According to LAK ΔSCF on r2SCAN geometries, a Ga atom (neighbours O at 1.88, 1.91 and 1.96 Å; H at 1.67 and 1.77 Å; nearest metal Zn at 3.04 Å; 1.67 Å from the defect) at an O vacancy holding two H (charge 0; as two H on metals; the missing O was bonded to 3 In and 1 Ga; nearest metals Ga at 1.7 Å, In at 2.1 Å, In at 2.3 Å, In at 2.6 Å and Zn at 3.4 Å) in InGaZnO$_{4}$ (amorphous) (remark: not checked against measurements; a learned potential made the glass) has a Ga 2p BE shift vs. mean Ga BE of the defect-free film of 0.28 eV.
According to r2SCAN+rVV10, silicon-doped tetragonal-phase HfO$_{2}$ (P42/nmc), doping level 6.25% of cation sites (coherent with the (001) plane of the polar phase at -1% biaxial strain, in its own most stable orientation, one SQS supercell (Hf$_{30}$Si$_{2}$O$_{64}$)) (remark: the tetragonal cell is distorted, and is tetragonal only on average) has a mean q$_{B}$(Si) of 3.32 e, a mean q$_{B}$(Hf) of 2.73 e and a mean q$_{B}$(O) of -1.38 e.